DFT results

PBEsol on r²SCAN geometries run on tetragonal moly disilicide (MoSi₂) (space group I4/mmm), interstitial tungsten (Wᵢ) diffusion (remark: not checked against measurements; may not be converged with the cell's size) finished: highest saddle-point energy along the W diffusion path relative to bulk W = 9.24 eV
optB86b-vdW on r²SCAN geometries run on tetragonal tungsten silicide (WSi₂) (space group I4/mmm), interstitial indium (Inᵢ) diffusion (remark: not checked against measurements; may not be converged with the cell's size; a lower, disordered structure isn't counted) finished: highest saddle-point energy along the In diffusion path relative to bulk In = 9.87 eV
optB86b-vdW on r²SCAN geometries run on hexagonal titanium diboride (TiB₂) (space group P6/mmm), interstitial silver (Agᵢ) diffusion (remark: not checked against measurements; may not be converged with the cell's size) finished: highest saddle-point energy along the Ag diffusion path relative to bulk Ag = 13.54 eV